{"formula": "Rh3Bi2S2", "sg": "R-3m", "case": "Al substituting for Rh, 1 in 12", "xc": "HSE", "substitution energy [eV]": 0.06}
{"formula": "Sr3Ga3Si2SbO14", "sg": "P321", "case": "Cd replacing Ga (CdGa), site fraction 1/6", "xc": "GGA-PBEsol", "substitution energy [eV]": 4.43}
{"formula": "orthorhombic MgGeN2", "sg": "Pna21", "case": "Si substituting for N (site 2 of 2), 1 in 16", "xc": "optB88-vdW", "remark": "doubtful: it includes the strain energy of another functional's geometry", "substitution energy [eV]": 4.82}
{"formula": "Sn2Ge2Si3", "sg": "Cm", "case": "Ga replacing Si (GaSi) (site 4 of 6), site fraction 1/18", "xc": "PET-OMAD-S+D3(BJ) (machine-learned potential)", "substitution energy [eV]": -0.01}
{"formula": "α-Co2Si", "case": "Pt replacing Co (PtCo) (site 1 of 2), site fraction 1/16", "xc": "r²SCAN", "substitution energy [eV]": -0.12}
{"formula": "YFe6Si6", "sg": "P6/mmm", "case": "Ga replacing Si (GaSi) (site 2 of 3), site fraction 1/18", "xc": "GGA-PBEsol", "substitution energy [eV]": 0.58}
{"formula": "Sc3GeN2", "sg": "P63/mmc", "case": "As substituting for N, 1 in 12", "xc": "HSE", "substitution energy [eV]": 3.16}
{"formula": "Y4ScAs5", "sg": "I4/m", "case": "Ca replacing Sc (CaSc), site fraction 1/4", "xc": "DFT-LDA", "remark": "doubtful: it includes the strain energy of another functional's geometry", "substitution energy [eV]": 0.56}
{"formula": "Ge2Bi2Te5", "sg": "R3m", "case": "Cd replacing Bi (CdBi) (site 2 of 2), site fraction 1/8", "xc": "rVV10", "substitution energy [eV]": -0.08}
{"formula": "InSeO3F", "sg": "P21/m", "case": "As replacing O (AsO) (2-fold site), site fraction 1/12", "xc": "HSE", "substitution energy [eV]": 4.60}
{"formula": "1T-PtTe2", "case": "Ag replacing Pt (AgPt), site fraction 1/9", "xc": "SevenNet-l3i5 (machine-learned potential)", "substitution energy [eV]": 1.28}
{"formula": "Sc3VRu4", "sg": "P4/mmm", "case": "Nb replacing Sc (Nb_Sc) (14-fold site), site fraction 1/12", "xc": "HSE", "remark": "doubtful", "substitution energy [eV]": -0.27}
{"formula": "Ca2Au4Zn3Ga", "sg": "C222", "case": "Ni replacing Au (NiAu) (site 3 of 3), site fraction 1/12", "xc": "r²SCAN", "substitution energy [eV]": 0.62}
{"formula": "Cd3HgSe2Te2", "sg": "Cmm2", "case": "Sb replacing Te (SbTe), site fraction 1/8", "xc": "GGA-PBEsol", "remark": "doubtful", "substitution energy [eV]": 1.35}
{"formula": "Ga3AlAsSb3", "sg": "Pmm2", "case": "Pb replacing Ga (PbGa) (next to 4 Sb), site fraction 1/12", "xc": "AM05", "remark": "doubtful: it includes the strain energy of another functional's geometry", "substitution energy [eV]": 1.38}
{"formula": "Ti2In5", "sg": "P4/mbm", "case": "vanadium replacing Ti, site fraction 1/8", "xc": "r2SCAN+rVV10", "substitution energy [eV]": 0.88}
{"formula": "Cs5CuO2Te", "sg": "P4/mmm", "case": "Cd replacing Cu (CdCu), site fraction 1/4", "xc": "r2SCAN+D3(BJ)-ATM", "remark": "doubtful: it includes the strain energy of another functional's geometry", "substitution energy [eV]": 1.24}
{"formula": "Li2SiO3", "sg": "Cmc21", "case": "Ge substituting for Si, 1 in 6", "xc": "PET-OMat-S+D3(BJ) (machine-learned potential)", "substitution energy [eV]": 3.51}
{"formula": "Y4CuSeS2", "sg": "P2/m", "case": "Ta substituting for Y (next to 2 Cu, 3 S and 1 Se), 1 in 16", "xc": "BEEF-vdW", "remark": "doubtful: it includes the strain energy of another functional's geometry", "substitution energy [eV]": 3.08}
{"formula": "CuCoNiO4", "sg": "Imma", "case": "Cl substituting for O (next to 1 Co, 1 Cu and 2 Ni), 1 in 16", "xc": "r2SCAN+rVV10", "remark": "doubtful: it includes the strain energy of another functional's geometry", "substitution energy [eV]": 1.56}
{"formula": "Ba2TiO4", "sg": "P21/c", "case": "Bi substituting for Ba (8-fold site), 1 in 8", "xc": "r2SCAN+rVV10", "remark": "doubtful: it includes the strain energy of another functional's geometry", "substitution energy [eV]": 6.05}
{"formula": "Ge4SiC", "sg": "I-4m2", "case": "Ga replacing Ge (GaGe) (next to 2 C and 2 Ge), site fraction 1/20", "xc": "HSE", "substitution energy [eV]": -0.17}
{"formula": "ZnTiNb2O8", "sg": "P2", "case": "In replacing Zn (InZn), site fraction 1/4", "xc": "HSE", "substitution energy [eV]": 1.01}
{"formula": "ZrSn4S7Se3", "sg": "P3m1", "case": "I replacing Se (ISe) (site 1 of 3), site fraction 1/9", "xc": "MS0", "remark": "doubtful: it includes the strain energy of another functional's geometry", "substitution energy [eV]": 0.53}
{"formula": "Al6BAs7", "sg": "R3m", "case": "Si replacing B (SiB), site fraction 1/4", "xc": "r²SCAN", "substitution energy [eV]": -1.06}
{"formula": "MgVO3", "sg": "Cmcm", "case": "Ti substituting for V, 1 in 6", "xc": "DFT-LDA", "remark": "doubtful: it includes the strain energy of another functional's geometry", "substitution energy [eV]": -2.11}
{"formula": "HfNi2Si2", "sg": "I4/mmm", "case": "Pb replacing Hf (PbHf), site fraction 1/5", "xc": "r²SCAN", "substitution energy [eV]": 4.65}
{"formula": "InAl9Sb10", "sg": "P1", "case": "Ti substituting for Al (site 9 of 9), 1 in 18", "xc": "r2SCAN+D3(BJ)-ATM", "remark": "doubtful: the cell isn't fully relaxed", "substitution energy [eV]": 0.94}
{"formula": "M-YNbO4", "case": "In replacing Y (InY), site fraction 1/4", "xc": "GGA-PBEsol", "substitution energy [eV]": 6.15}
{"formula": "GdIrIn", "sg": "P31m", "case": "Rh replacing Ir (RhIr) (next to 6 Gd and 3 In), site fraction 1/9", "xc": "PET-OMat-S (machine-learned potential)", "substitution energy [eV]": -0.03}
{"formula": "CoPtSe4", "case": "Al replacing Co (AlCo) in a sheet, site fraction 1/6", "xc": "GGA-PBEsol", "substitution energy [eV]": -1.23}
{"formula": "SrAl4O7", "sg": "C2/c", "case": "Sb replacing Al (SbAl) (site 2 of 2), site fraction 1/16", "xc": "HSE", "substitution energy [eV]": 5.92}